DFT results

An ordered monolayer of the carboxylic acid C13H10O2 (R-COOH → RCOO* + H*, R = biphenyl-4-yl, H* on a surface anion) on bare (101̄0) surface of AlN (packing density 2.59 molecules/nm², 2 per supercell) was studied in rev-vdW-DF2 (remark: this kind of calculation missed its lab check; such tilts were far too large), where its avg. tail tilt vs. surface normal equals 59 deg.

A W-for-Ga substitution in β-gallia (charge 0, spin 3/2, on the Ga site with 6 O at a mean 2.00 Å, about Cs symmetry, nucleus: Ga with 4 O at 1.83 to 1.87 Å, 3.33 Å from the atom with the most spin) was studied in r2SCAN on HSE06 geometries (remark: rough, as it's sensitive to the k-mesh; the isotropic part lacks core polarization; in a test radical the isotropic part was over 25% off the all-electron value), where its isotropic hyperfine parameter a(⁶⁹Ga) equals 16.0 MHz and its anisotropic part (A∥ − a_iso)/2 of the ⁶⁹Ga hyperfine interaction equals 0.66 MHz.